DFT results

monoclinic Na2MgHfTe4 (P2/m)
functional: r2SCAN
volume: 28.9 A^3/atom